Computed values

With PBEsol ΔSCF on r²SCAN geometries, we obtain for As on Ga's site next to Si on Ga's site in zinc-blende GaAs in F-43m (charge +1, atom: As with 4 As at 2.53 to 2.73 Å, part of the defect) (remark: such values missed their lab check; one k-point can split like atoms by about 0.3 eV; less sure, as charge may have moved towards the hole) an As 3d core-level shift relative to the perfect crystal of 0.92 eV.